Simulation summary

Q: What does r2SCAN on HSE06 geometries give for the point defect W$_{Hf}$ in HfO$_{2}$ (space group Pca2$_{1}$) (charge 0, spin 1, about C1 symmetry, nucleus: O with 1 W at 2.10 Å and 3 Hf at 2.15 to 2.25 Å, 2.1 Å from the atom with the most spin) (remark: the electron may be partly the host's own; in a test radical the isotropic part was over 25% off the all-electron value)?
A: The isotropic ¹⁷O hyperfine coupling a is -2.61 MHz and the axial ¹⁷O hyperfine coupling b (A∥ = a + 2b) is 1.76 MHz.